Computed values

| formula | case | method | remark | result |
|---|---|---|---|---|
| H3PO4-induced splitting of GaCl2(H2O)-NHGa(OH)2(H2O) (GaN model cluster) at its Ga–N bond under aqueous conditions | 3 extra explicit H2O, [etchant] = 1 M, incoming ligand coordinates to the metal first | PBE0-D3(BJ)/SMD//B3LYP-D4 | this method missed its lab check; includes the metal's uptake of water; the metal may hold too few waters; forms with a further bridge, which can be much lower, were left out | Gibbs free energy of the reactant complex relative to the separated reactants at 25 °C -17.7 kJ mol⁻¹; first transition-state free energy referenced to the reactants at infinite separation (gallium–oxygen bond formation, 25 °C) 11.1 kJ mol⁻¹; ΔG(separated reactants → intermediate) at 25 °C, with the bond still intact and a new ligand other than water on the metal -28.7 kJ mol⁻¹; Gibbs free energy change ΔG on going from the separated reactants to the second TS (Ga–N scission) at 25 °C 34.8 kJ mol⁻¹; G_rel of the product complex (25 °C, reference: infinitely separated reactants) -43.7 kJ mol⁻¹ |
| HCl-induced splitting of Al(OH)2(H2O)-NH2 (AlN model cluster) at its Al–N bond under aqueous conditions | explicit solvation by 3 extra waters, 1 molar etchant in preassociated form, bond from metal to entering group formed first | r2SCAN-D4/SMD//B3LYP-D4 | this method missed its lab check; includes the metal's uptake of water; the metal may hold too few waters | Gibbs free energy of the reactant complex relative to the separated reactants at 25 °C -23.5 kJ mol⁻¹; G(TS1) − G(separated reactants) for Al–Cl bond formation with H transfer at 25 °C -2.0 kJ mol⁻¹; ΔG(separated reactants → intermediate) at 25 °C, with the bond still intact and a new ligand other than water on the metal -12.0 kJ mol⁻¹; Gibbs free energy change ΔG on going from the separated reactants to the second TS (Al–N scission) at 25 °C 21.3 kJ mol⁻¹; G_rel of the product complex (25 °C, reference: infinitely separated reactants) -30.6 kJ mol⁻¹ |
| Si–N bond-breaking reaction in the etching of SiCN by aqueous HF2⁻ with NH4⁺, modeled by the Si(CH3)(OH)2-NHSiH3 cluster | 3 additional explicit water molecules, 1 M preassociated etchant, associative pathway | r2SCAN-D4/SMD//B3LYP-D4 | this method missed its lab check | Gibbs free energy of the reactant complex relative to the separated reactants at 25 °C 18.8 kJ mol⁻¹; first transition-state free energy referenced to the reactants at infinite separation (silicon–fluorine bond formation, 25 °C) 54.0 kJ mol⁻¹; Gibbs free energy of the first intermediate (adduct) relative to the separated reactants at 25 °C 48.9 kJ mol⁻¹; Gibbs free energy change from the isolated reactants to the second transition state (hydrogen transfer) at 25 °C 47.5 kJ mol⁻¹; second-intermediate free energy referenced to the free reactants (adduct, 25 °C) 9.3 kJ mol⁻¹; G_rel of the product complex (25 °C, reference: infinitely separated reactants) -34.7 kJ mol⁻¹ |
| Si-H bond oxidation by HO2⁻ in water (Si cluster model SiH(SiH3)2-H) | with 4 extra water molecules treated explicitly, 1 mol L⁻¹ etchant, oxidation via a multistep mechanism | ωB97M-V/SMD//B3LYP-D4 | this method missed its lab check | Gibbs free energy of the reactant complex relative to the separated reactants at 25 °C 17.7 kJ mol⁻¹; first transition-state free energy referenced to the reactants at infinite separation (silicon–oxygen bond formation, 25 °C) 32.9 kJ mol⁻¹; relative Gibbs energy of the intermediate adduct (25 °C, separated reactants taken as zero) 23.5 kJ mol⁻¹; G_rel of TS2 (H–O formation, Si–H and O–O scission, 25 °C, zero at isolated reactants) 83.3 kJ mol⁻¹; G_rel of the product complex (25 °C, reference: infinitely separated reactants) -408.0 kJ mol⁻¹ |
| the aqueous cleavage of the Ge-O bond of Ge(OH)3-OSiH3 (a cluster model of SiGe's oxide) by F⁻ | 6 further explicit waters, etchant at 1 mol/L, associative path | LC-ωPBE-D3(BJ)/SMD//B3LYP-D4 | this method missed its lab check | Gibbs free energy of the reactant complex relative to the separated reactants at 25 °C 2.2 kJ mol⁻¹; first transition-state free energy referenced to the reactants at infinite separation (germanium–fluorine bond formation, 25 °C) 32.4 kJ mol⁻¹; relative Gibbs energy of the intermediate adduct (25 °C, separated reactants taken as zero) 4.2 kJ mol⁻¹; Gibbs free energy change ΔG on going from the separated reactants to the second TS (Ge–O scission) at 25 °C 56.7 kJ mol⁻¹; G_rel of the product complex (25 °C, reference: infinitely separated reactants) 18.8 kJ mol⁻¹ |
| hydrolysis of the Ge–O bond of Ge(OH)3-OH in aqueous solution | microsolvated by 3 additional waters, in pure water, associative channel | r2SCAN-D4/SMD//B3LYP-D4 | this method missed its lab check | Gibbs free energy of the reactant complex relative to the separated reactants at 25 °C 8.6 kJ mol⁻¹; first transition-state free energy referenced to the reactants at infinite separation (germanium–oxygen bond formation, 25 °C) 29.1 kJ mol⁻¹; Gibbs free energy of the first intermediate (adduct) relative to the separated reactants at 25 °C 24.4 kJ mol⁻¹; second-intermediate free energy referenced to the free reactants (adduct, 25 °C) 44.1 kJ mol⁻¹; ΔG(INT3, adduct) vs. separated reactants at 25 °C 25.9 kJ mol⁻¹; G_rel of the product complex (25 °C, reference: infinitely separated reactants) 6.3 kJ mol⁻¹ |
| reaction in water of the H2F3⁻ anion with the silicon nitride model compound Si(OH)3-NHSi(OH)3 to break the Si–N bond | 3 extra explicit H2O, [etchant] = 1 M, associative pathway | r2SCAN-D4/SMD//B3LYP-D4 | this method missed its lab check | Gibbs free energy of the reactant complex relative to the separated reactants at 25 °C -12.1 kJ mol⁻¹; G(TS1) − G(separated reactants) for Si–F bond formation with H transfer at 25 °C 25.5 kJ mol⁻¹; relative Gibbs energy of the intermediate adduct (25 °C, separated reactants taken as zero) -31.6 kJ mol⁻¹; Gibbs free energy of TS2 (Si–N bond cleavage with H transfer) relative to the separated reactants at 25 °C -13.7 kJ mol⁻¹; G_rel of the product complex (25 °C, reference: infinitely separated reactants) -73.7 kJ mol⁻¹ |
| the aqueous cleavage of the Si-O bond of SiF3-OAl(OH)3⁻ (a cluster model of a silicate of Al) by HF2⁻ | 3 further explicit waters, etchant at 1 mol/L, associative path | PBE0-D3(BJ)/SMD//B3LYP-D4 | this method missed its lab check; continuum solvation is poor at so high a charge; includes the metal's uptake of water; the metal may hold too few waters; forms with a further bridge, which can be much lower, were left out | Gibbs free energy of the reactant complex relative to the separated reactants at 25 °C 19.3 kJ mol⁻¹; first transition-state free energy referenced to the reactants at infinite separation (silicon–fluorine bond formation, 25 °C) 37.6 kJ mol⁻¹; Gibbs free energy of the first intermediate (adduct) relative to the separated reactants at 25 °C 2.2 kJ mol⁻¹; Gibbs energy change from the separated reactants to transition state 2 (formation of the Si–O bond accompanied by hydrogen transfer) at 25 °C 33.0 kJ mol⁻¹; second-intermediate free energy referenced to the free reactants (adduct, 25 °C) 8.8 kJ mol⁻¹; TS3 free energy referenced to the free reactants (H transfer, 25 °C) 12.9 kJ mol⁻¹ |
| the aqueous cleavage of the Si-O bond of Si(OSiH3)(OH)F-OSiH3 (a cluster model of SiO2) by two HF | 3 further explicit waters, etchant at 1 mol/L, its parts already together, associative path | ωB97M-V/SMD//B3LYP-D4 | this method missed its lab check | Gibbs free energy of the reactant complex relative to the separated reactants at 25 °C 23.2 kJ mol⁻¹; first transition-state free energy referenced to the reactants at infinite separation (silicon–fluorine bond formation, 25 °C) 47.6 kJ mol⁻¹; Gibbs free energy of the first intermediate (adduct) relative to the separated reactants at 25 °C 29.4 kJ mol⁻¹; free energy of the second transition state (3 hydrogen transfers) with respect to the isolated reactants at 25 °C 40.6 kJ mol⁻¹; second-intermediate free energy referenced to the free reactants (adduct, 25 °C) 35.1 kJ mol⁻¹; free energy at 25 °C of the third activated complex (cleavage of the Si-O bond) with the separated reactants taken as zero 42.5 kJ mol⁻¹ |
| HF/H3O⁺ attack on the Si-N bond of SiF2-NH in the cyclic Si3N4 model cluster SiF2NH(SiH2NH)3 in aqueous solution | 3 additional explicit water molecules, 1 M preassociated etchant, associative pathway | ωB97M-V/SMD//B3LYP-D4 | this method missed its lab check | Gibbs free energy of the reactant complex relative to the separated reactants at 25 °C 19.2 kJ mol⁻¹; ΔG_TS1 vs. isolated reactants (Si–F bond making plus 2 H transfers, T = 25 °C) 33.1 kJ mol⁻¹; Gibbs free energy of the first intermediate (adduct) relative to the separated reactants at 25 °C -4.4 kJ mol⁻¹; second-intermediate free energy referenced to the free reactants (adduct, 25 °C) -24.5 kJ mol⁻¹; G_rel of the product complex (25 °C, reference: infinitely separated reactants) -80.5 kJ mol⁻¹ |
| silicon–carbon bond rupture by HF together with a second HF in water for the Si(OH)F2–CH3 cluster representing a low-k organosilicate | 3 additional explicit water molecules, 1 M preassociated etchant, associative pathway | LC-ωPBE-D3(BJ)/SMD//B3LYP-D4 | this method missed its lab check | Gibbs free energy of the reactant complex relative to the separated reactants at 25 °C 30.0 kJ mol⁻¹; relative Gibbs energy of the intermediate adduct (25 °C, separated reactants taken as zero) 55.6 kJ mol⁻¹; G(TS2) − ΣG(isolated reactants) for Si–C breaking with 3 H transfers at 25 °C 149.3 kJ mol⁻¹; G_rel of the product complex (25 °C, reference: infinitely separated reactants) -81.3 kJ mol⁻¹ |
| HF/H3PO4 attack on the Si–N bond of Si(OSiH3)3–NHSiH3 (SiON cluster model) in water | 3 additional explicit water molecules, 1 M preassociated etchant, associative pathway | ωB97M-V/C-PCM//B3LYP-D4 | this method missed its lab check | Gibbs free energy of the reactant complex relative to the separated reactants at 25 °C 40.3 kJ mol⁻¹; ΔG_TS1 vs. isolated reactants (Si–F bond making plus 2 H transfers, T = 25 °C) 71.1 kJ mol⁻¹; relative Gibbs energy of the intermediate adduct (25 °C, separated reactants taken as zero) 10.6 kJ mol⁻¹; Gibbs free energy change ΔG on going from the separated reactants to the second TS (Si–N scission) at 25 °C 25.8 kJ mol⁻¹; G_rel of the product complex (25 °C, reference: infinitely separated reactants) -11.8 kJ mol⁻¹ |
| hydrolysis of SiH(OH)2–GeH3 (a cluster mimicking SiGe) at the Si–Ge bond promoted by H3PO4(aq) | 3 extra explicit H2O, [etchant] = 1 M, associative pathway | ωB97M-V/SMD//B3LYP-D4 | this method missed its lab check | Gibbs free energy of the reactant complex relative to the separated reactants at 25 °C 21.6 kJ mol⁻¹; Gibbs free energy of the first intermediate (adduct) relative to the separated reactants at 25 °C 83.2 kJ mol⁻¹; Gibbs free energy change ΔG on going from the separated reactants to the second TS (Si–Ge scission) at 25 °C 87.2 kJ mol⁻¹; ΔG of the second intermediate vs. separated reactants (bond broken, new group bound to the center, 25 °C) 63.2 kJ mol⁻¹; G_rel of the product complex (25 °C, reference: infinitely separated reactants) -78.7 kJ mol⁻¹ |
| scission by aqueous OH⁻ of the Mo–N bond in a MoO2(OH)-NHMoO2OH cluster modeling the oxidized surface of molybdenum nitride | hydrolysis in 1 M etchant with 3 extra explicit solvent waters | ωB97M-V/SMD//B3LYP-D4 | this method missed its lab check; includes the metal's uptake of water; the metal may hold too few waters; forms with a further bridge, which can be much lower, were left out | Gibbs free energy of the reactant complex relative to the separated reactants at 25 °C -81.3 kJ mol⁻¹; relative Gibbs free energy of the Mo–N cleavage TS at 25 °C (separated reactants = 0) -78.1 kJ mol⁻¹; G_rel of the product complex (25 °C, reference: infinitely separated reactants) -149.3 kJ mol⁻¹ |
| SiF3-NHSiH3 + H3O⁺ acid hydrolysis reaction in water (Si–N cleavage, silicon nitride cluster model) | 4 extra explicit H2O, [etchant] = 1 M, associative pathway | PBE0-D3(BJ)/SMD//B3LYP-D4 | this method missed its lab check; probably too high, as the hydronium must stay beside the bond | Gibbs free energy of the reactant complex relative to the separated reactants at 25 °C 23.8 kJ mol⁻¹; first transition-state free energy referenced to the reactants at infinite separation (silicon–oxygen bond formation, 25 °C) 41.2 kJ mol⁻¹; Gibbs free energy of the first intermediate (adduct) relative to the separated reactants at 25 °C 34.5 kJ mol⁻¹; free energy of the second transition state (2 hydrogen transfers) with respect to the isolated reactants at 25 °C 30.6 kJ mol⁻¹; second-intermediate free energy referenced to the free reactants (adduct, 25 °C) -3.2 kJ mol⁻¹; G_rel of the product complex (25 °C, reference: infinitely separated reactants) -36.9 kJ mol⁻¹ |
| hydrolytic cleavage of the tin–oxygen bond of the SnO2 model compound Sn(OH)3-OSn(OH)3 by H2O in an aqueous medium | hydrolyzed in pure water, 6 more waters included explicitly | r2SCAN-D4/SMD//B3LYP-D4 | this method missed its lab check; a structure keeps a stray imaginary mode; includes the metal's uptake of water; the metal may hold too few waters; forms with a further bridge, which can be much lower, were left out | Gibbs free energy of the reactant complex relative to the separated reactants at 25 °C -136.8 kJ mol⁻¹ |